| Compound | Space group | System | Method | Result |
|---|---|---|---|---|
| ZrVTc | Imma | - | DFT-r2SCAN | elongation of the equilibrium morphology 1; ECS flatness 1.017; ⟨γ⟩_Wulff 2.72 J/m^2; formation energy E_f of 5 nm NPs -0.007 eV atom⁻¹; sphericity (Wulff construction) 0.97 |
| Hf5MnRu4 | P4/mmm | (111) slab | DFT-r2SCAN | surface formation energy 2.5 J/m^2 |
| Gd2Rh2Pb | Cmmm | - | r2SCAN+rVV10 | bulk modulus B 92 GPa |
| Sc3HgS | Pnma | (201) slab | r2SCAN+rVV10 | surface formation energy 1.5 J/m^2 |
| potassium digermanate | C2/c | - | DD-r2SCANH with spin-orbit coupling | calculated electronic band gap 7.2 eV |
| BaCu4S4 | P-3m1 | (11-22) slab | DFT-r2SCAN | surface formation energy 0.1 J/m^2 |
| RuMo7S16 | Amm2 | - | r2SCAN+rVV10 | bulk modulus B 55 GPa |
| Al2GeSe | I-42d | anion: Se | r2SCAN+rVV10 | hydrolysis energy (forming H2Se) -1.13 eV per H₂O |
| Sc5Sb3 | P63/mcm | - | r2SCAN+rVV10 | calculated density 5.41 g/cm3; energy of cohesion 4.67 eV atom⁻¹; D(EF) 0.601 per eV per atom |
| RhPt | R-3m | (01-15) slab | DFT-r2SCAN | electron work function 5.0 eV |
| BaMg8Al4 | I4/mmm | Cl at an interstitial site | DFT-r2SCAN | interstitial chlorine binding energy 1.91 eV; ΔV_rel(Cl_i) 23.1 Å3; Δμ_tot of the cell upon incorporation of a single Cl atom 0.00 Bohr magnetons |
| stannite copper zinc germanium sulfide | - | - | r2SCAN+rVV10 | (001) surface energy (lowest-energy termination) 0.648 J/m^2 |
| As3Se4 | R-3m | (01-18) slab | r2SCAN+D4 | surface formation energy 0.1 J/m^2 |
| IO3 | P-1 | - | r2SCAN+D4 | calculated density 5.36 g/cm3; formation energy ΔEcp relative to the most competing phases 116 meV atom⁻¹ |
| HfTi2N2 | Immm | - | DFT-r2SCAN | mean atomic volume 12 Å³ per atom |
| Gd2MgIrO6 | P2_1/c | - | DFT-HSE06 | calculated minimum direct band gap 1.40 eV |
| Hf7WO16 | P1 | - | DFT-r2SCAN | site magnetic moment (max.) 0.92 Bohr magnetons; saturation magnetic polarisation Js 0.00 T; lowest energy among non-FM spin configurations, referenced to FM -1 meV per magnetic atom |
| Nb3Se4 | P6_3/m | - | r2SCAN+rVV10 | shear modulus 47 GPa; Young's modulus 119 GPa |
| InTaSe2 | P-6m2 | - | r2SCAN+rVV10 | heat of formation -0.7 eV atom⁻¹ |
| Rb2Zn3SiAs4 | C222 | - | r2SCAN+rVV10 | total magnetic moment per atom 0.0 μB/atom |
| Ce5Ge3C | P6_3/mcm | - | DFT-r2SCAN | calculated electronic band gap 0.0 eV |
| tohdite (Al5O7(OH)) | - | - | DFT-HSE06 | calculated electronic band gap 7.0 eV |
| AgAl5S8 | F-43m | - | DFT-r2SCAN | mean atomic volume 18 Å³ per atom |
| marcasite-type ruthenium diphosphide | - | - | a fit to the RPA's screening (on r2SCAN's bands) | screening wavenumber 1.46 Å⁻¹ |